According to PET-OMAD-S (machine-learned potential), the (0001) surface of Ca3Mg4Y2 (space group P-3m1) (10.2 Å film) has a surface energy per unit area of 0.44 J/m^2.

According to vdW-DF3-opt2, a (11$\bar{2}$0)-oriented hexagonal NaGaSi surface (space group P6$_3$/mmc, No. 194) (t$_{film}$ = 8.2 Å) (remark: doubtful: it includes the strain energy of another functional's geometry) has a surface energy per unit area of 0.89 J/m^2.